Calculations on the neutral Ru vacancy in Ru3Sc3Ge2Si (P-62m, #189) (27-atom supercell, referenced to the pure elements) with r²SCAN yield a formation energy of 2.49 eV.
Calculations on CoOsBaO6 (P312, #149) with r2SCAN+rVV10 yield a mean electron effective mass of 1.59 m_e.
With r²SCAN, we obtain for a neutral Al-on-As antisite (site 3 of 5) in Ga5Al2As5Sb2 (P1) (28-atom cell, from the pure elements) (remark: doubtful) a formation energy of 3.06 eV.
Calculations on a S-for-Se substitution in a sheet of Sn2Te2Se (1/7 substitution) with r²SCAN yield a lattice constant a of 4.180 Å, a height between the outermost atoms of 6.836 Å, a mean distance from the doped site to its 6 nearest neighbours of 2.931 Å and a change in area per atom of -0.206 %.
Calculations on a Ti-for-Zr substitution in InZrSb2 (Amm2, #38) (1/6 substitution) with r²SCAN yield a density of states within about 0.4 eV of the Fermi level of 0.348 states/eV per atom.
With GGA-PBEsol, we obtain for a (010)-oriented Al2Au4Sr3 surface (C2/m, #12) (thickness t = 6.9 Å) a density of states within about 0.2 eV of the Fermi level of 0.640 states/eV per atom.
With GGA-PBEsol, we obtain for a Sb-for-Zn substitution in ZnSr2Si2O7 (P-421m, #113) (1/4 substitution) a net spin moment of the cell of 1 μB and a largest spin moment on one atom of 0.186 μB.
Calculations on GaTi3C (P4/mbm, #127) with GGA-PBEsol yield an elastic constant C33 of 315.6 GPa, an elastic constant C44 of 82.84 GPa, a Poisson's ratio (Hill average) of 0.251, a longitudinal speed of sound in a polycrystal of 7.459 km/s, a transverse speed of sound in a polycrystal of 4.301 km/s and an elastic Debye temperature of 590.8 K.
With HSE, we obtain for a (100)-oriented MoAl2O6 surface (P42/mnm, #136) (thickness t = 9.0 Å) an ionization energy of 8.41 eV.
Calculations on a Si-for-P substitution (site 2 of 4) in Al5InP4Sb2 (P1, #1) (1/12 substitution) with r²SCAN yield a substitution energy of 1.82 eV.
Calculations on a N-for-S substitution (4-fold site) in BiSbOS2 (Cmme, #67) (1/12 substitution) with HSE06+D3(BJ) yield a calculated widest gap near the Fermi level of 0.206 eV and a calculated gap between filled and empty levels of 0.000 eV.
With SevenNet-0 (machine-learned potential), we obtain for a (11-20)-oriented CuNb2CS2 surface (P3m1, #156) (thickness t = 6.6 Å) a surface energy of 0.96 J/m2.
With r²SCAN, we obtain for AlZn2Ti5 (I4/mmm, #139) a formation energy of -0.26 eV/atom.
Calculations on Ni3Pd3Fe2Mn (R32, #155) with HSE yield a volume of 13.6 Å³/atom.
With GAM, we obtain for half-Heusler HfRhAs (F-43m) a lowest optical phonon at the zone centre (negative if imaginary) of 162.0 cm⁻¹.
With r²SCAN, we obtain for a neutral Ge vacancy in Cu2ZnGeS2Se2 (Fmm2) (32-atom cell, from the pure elements) a formation energy of 2.69 eV.